Computed values

Q: What does MACE-MPA-0 (machine-learned potential) give for SiGe (R3m)?
A: The mean atomic volume is 21.8 Å3/atom.